{"compound": "Mn7Y4Ge6", "space_group": "Im-3m, cubic", "method": "r²SCAN", "net spin moment [μ_B/atom]": 0.00}
{"compound": "Pt5RhB3", "space_group": "C2/m, monoclinic", "method": "r²SCAN", "interband part of Im ε(ω) at a photon energy of 0.5 eV": 16, "interband part of Im ε(ω) at a photon energy of 0.75 eV": 14, "interband part of Im ε(ω) at a photon energy of 1 eV": 23, "interband part of Im ε(ω) at a photon energy of 1.25 eV": 27, "interband part of Im ε(ω) at a photon energy of 1.5 eV": 23, "interband part of Im ε(ω) at a photon energy of 2 eV": 14}
{"compound": "CoThGe", "space_group": "Cmcm, orthorhombic", "method": "r²SCAN", "thorium electric field gradient (Vzz) [×10²¹ V/m²]": -17.8, "asymmetry parameter η of the Th EFG tensor": 0.32, "magnitude of CQ(Th) [MHz]": 1337, "highest zero-field quadrupole resonance frequency of the Th nuclei [MHz]": 393, "cobalt electric field gradient (Vzz) [×10²¹ V/m²]": 6.91, "asymmetry parameter η of the Co EFG tensor": 0.14}
{"compound": "SnPuRa2O6", "space_group": "Fm-3m, cubic", "method": "r²SCAN", "Pu-site μ_spin magnitude (incl. SOC) [μB]": 3.36}